Computed values

At the RPBE level, NiAl (CsCl structure) Σ3 (111)[1-10] STGB containing Zn substituted for Al (with 1.76 solute atoms per square nanometre) (remark: not checked against measurements; the solute's site lies off the boundary plane) shows a segregation energy from the same sort of site in bulk NiAl (negative if bound) at the most stable site of 0.03 eV.

According to HSE06 on r2SCAN geometries, an In atom (bonded to 5 O; 2.91 Å from the defect) at interstitial H (charge -1; as a hydroxyl; nearest metals Ga at 2.5 Å, Ga at 2.5 Å, Ga at 2.7 Å, Ga at 2.9 Å and Zn at 2.9 Å) in amorphous In-Ga-Zn oxide (In:Ga:Zn = 1:4:1) (remark: such values missed their lab check, which had only other elements; a learned potential made the glass; metals trap two of the electrons, and in HSE06 such forms are almost never as stable as charge +1; includes a lasting rearrangement of the glass) has a ¹¹⁵In C_Q of -252 MHz.

At the HISS level, interstitial H near the interface of amorphous SiO2 on β-Ga2O3(-201) (1.6 Å into the amorphous SiO2 from interface 2, bonded to 1 O at charge +1, bonded to 1 Ga at charge -1) (remark: one site in one model; shallow levels aren't counted; its depth differs with its charge) shows a thermodynamically stable charge state with Fermi level at the valence band edge of β-Ga2O3 of 1 e and a stable charge state q for EF at conduction-band minimum of β-Ga2O3 of -1 e.

According to r2SCAN+rVV10, a substrate-free film of 6 cation layers cut parallel to (0001) from a wurtzite-type ZnO crystal (P63mc) ((2×2) surface cell, OH⁻ on the positive face and H⁺ on the negative face, 2 of each added per 36 Å²) (remark: the same calculation in HSE06 missed its lab check; sensitive to the arrangement of H; the k-mesh can miss a band edge) has an ionisation energy I from bulk Ev at the surface with positive bound charge of 4.32 eV and an ionisation potential from the bulk valence band maximum at the negatively polarised face of 4.85 eV.

According to RPBE, W occupying a Ni site at the coincidence-site-lattice Σ5 (210)[001] symmetric tilt boundary in fluorite NiSi2 (solute coverage of one atom per 1.30 nm²) (remark: not checked against measurements; the cut leaves faces that lie above the crystal's plain ones) has a ΔW_sep per solute atom (Rice-Wang), as-cleaved solute site, negative for embrittlement of 1.14 eV.

According to HSE06, a Sc vacancy defect (VSc) in cubic scandium(III) oxide (Sc site in a shell of 6 O, mean radius 2.12 Å, charge states -2 and -3 with net moments of 1 μB and 0 μB respectively) (remark: one charge is never the lowest (negative U)) has an E(-2/-3) - E_VBM of 1.48 eV and an E_CBM - E(-2/-3) of 4.23 eV.

At the PBEsol level, Zr at the bcc Mo Σ13 (431)[-111] symmetric tilt boundary (solute coverage of one atom per 1.01 nm²) (remark: the same calculation in r2SCAN missed its lab check) shows a min E_seg vs. substitutional solute in bulk Mo (E_seg < 0: segregation favored) of -0.85 eV.

At the r2SCAN-D4//ωB97X-D3(BJ) level, the gas-phase ion-pair formation e⁻ + Co(MeCp)(chd) → Co(MeCp)⁻ + chd⁺ + e⁻ (chd: 1,3-cyclohexadiene) (remark: not checked against measurements; the double hybrid and the other functionals disagree) shows a thermochemical threshold Eth(0 K) of 10.08 eV.

According to ωB97M-V/C-PCM//B3LYP-D4, the aqueous cleavage of the Hf-O bond of Hf(OH)3-OTi(OH)3 (a cluster model of doped or mixed HfO2) by HCl (3 further explicit waters, etchant at 1 mol/L, its parts already together, a path on which the metal first binds the new group) (remark: this method missed its lab check; includes the metal's uptake of water; the metal may hold too few waters; forms with a further bridge, which can be much lower, were left out) has a TS2 free energy vs. free reactants (2 H transfers, 25 °C) of -57.2 kJ/mol, a Gibbs free energy of the second intermediate (bond intact, new non-water ligand on the metal) relative to the separated reactants at 25 °C of -71.6 kJ/mol and a free energy at 25 °C of the third activated complex (cleavage of the Hf-O bond) with the separated reactants taken as zero of -57.5 kJ/mol.

At the optB88-vdW//rev-vdW-DF2 level, the I adatom on Si-terminated tetragonal WSi2(112) at an initial Cl coverage of 4.8 nm⁻² (simulation cell of 1.24 nm² in the surface plane) (remark: the same calculation in rev-vdW-DF2 missed its lab check on clean surfaces; the surface itself rearranges; the layer rearranges into a higher form than its reference, and a lower one may exist) shows a ΔE_ads (negative for stable adsorption) of -2.05 eV and a change in adsorbate binding energy from the clean surface (positive = weakened, negative = strengthened) of 0.70 eV.

At the HSE06 on r2SCAN geometries level, a Ga atom (bonded to 4 O; to 5 O without the defect; 2.38 Å from the defect) at an O vacancy holding one H (charge +1; as H on metal; the missing O was bonded to 1 In, 1 Ga and 2 Zn; nearest metals Zn at 1.9 Å, Zn at 2.0 Å, Ga at 2.4 Å, In at 2.4 Å and Zn at 2.9 Å) in amorphous mixed oxide of indium, gallium and zinc in the atomic proportions 1:3:6 (remark: such values missed their lab check; a learned potential made the glass) shows a C_Q(⁷¹Ga) of 30.4 MHz.

At the r2SCAN level, a Ga atom (bonded to 4 O; 3.80 Å from the defect) at an O vacancy (charge 0; the missing O was bonded to 2 Ga and 1 Zn; nearest metals Zn at 1.6 Å, Ga at 1.7 Å, Ga at 2.4 Å, Ga at 3.1 Å and Ga at 3.2 Å) in amorphous gallium zinc oxide with an atomic Ga:Zn ratio of 2:1 (remark: not checked against measurements; a learned potential made the glass; with the core hole its sign may differ) shows a Ga 1s BE shift (initial state only) vs. mean Ga BE of the defect-free film of -0.14 eV and a change in the atom's initial-state Ga 1s binding energy on introducing the defect of -0.18 eV.